First-principles data

## a-Al2O3 slab with 7.2 surface OH per nm², MoO2Br2 adsorbed on a full inhibitor layer of acetylacetone (enol) (bound by Hacac + OH* → C5H7O2* + H2O; 3.6 per nm²), less one molecule per cell,, 1.11 nm² periodic slab model
HSE06-D3(BJ)//r2SCAN+rVV10 results
remark: not checked against measurements; one patch of a glass that a learned potential made; the slab has a lower form
molecular adsorption energy (negative if bound): -1.25 eV

## amorphous MoO3 with 4.1 × 10¹⁴ OH/cm² (model of Mo native oxide), reaction HfCp(NMe2)3 → Hf(C5H5)(NMe2)2* + NMe2* (HfCp(NMe2)3 = (cyclopentadienyl)tris(dimethylamido)hafnium), 10 Pa gas pressure, 1.46 nm² cell
transition-state theory on optB88-vdW//r2SCAN+rVV10 results
remark: r2SCAN+rVV10 missed its lab check on sticking probabilities; a lower path may exist; an electron probably moves on adsorption; its electronic state is in doubt; one patch of a glass that a learned potential made; the path was followed in a higher electronic state; with estimated vibrations
log10 of the rate constant of the reaction from the adsorbed state in s⁻¹ (250 °C): 7.8

## 4H-SiC, H_i–B_Si complex, lowest formation energy configuration for each q
hybrid DFT (HSE06) results
remark: a charge isn't stable at this strain; not checked against measurements
change in formation energy at -2% biaxial strain in the (001) plane (charge -1, Fermi level at the valence band top): -458 meV

## the gas-phase ion-pair formation e⁻ + MoOCl(OtBu) → MoCl(OtBu)⁺ + O⁻ + e⁻
B2GP-PLYP-D3(BJ)//ωB97X-D3(BJ) results
remark: not checked against measurements
thermochemical threshold energy at 0 K: 12.56 eV

## bare Ru(0001) versus amorphous SiO2 with 4.1 OH per nm², initial uptake of bis(cyclopentadienyl)ruthenium after the inhibitor acetic acid (100 Pa; a layer with a one-molecule gap in each cell wherever it stays), precursor at 10 Pa
transition-state theory on optB88-vdW//r2SCAN+rVV10 (no better than guessing on published processes) results
remark: r2SCAN+rVV10 missed its lab check on sticking probabilities; first steps on ideal surfaces, not a film's selectivity; one patch of a glass that a learned potential made; the slab has a lower form; this approach missed its lab check on selectivity; uptake on Ru(0001) is rough
log10 of the uptake rate on Ru(0001) over that on SiO2 (150 °C): -11.4

## peroxide defect formed by hole self-trapping (charge state +2) in amorphous In-Ga-Zn-O (In:Ga:Zn = 2:1:1), avg. of sites at the VB top, EF at the CB bottom, vs. perfect film
DFT (r2SCAN) results
remark: a learned potential made the glass; not checked against measurements, and a related check on crystals missed
formation energy (charge +2): 2.45 eV

## RuCp2 adsorbed on GaN(0001), with OH on three in four of the top Ga atoms and H2O on the rest, adsorbed as the whole molecule, 0.95 per square nanometre
r2SCAN+rVV10 results
remark: the slab has an unscreened polarization field; the surface is metastable, as it has a lower form
shortest nonbonded distance from adsorbate Ru to surface H: 3.04 Å

## the reaction Ru(C6H6)(chd)* → Ru(cyclo[CCHCHCHCHCH])(chd)* + H* on Ru(0001) precovered with 3.8 CO per nm², 1.59 nm² cell, chd: 1,3-cyclohexadiene
optB88-vdW//rev-vdW-DF2 results
remark: the same calculation in rev-vdW-DF2 missed its lab check on clean surfaces' barriers
activation barrier from the adsorbed reactant: 0.92 eV
reverse activation barrier from the separately adsorbed products: 3.11 eV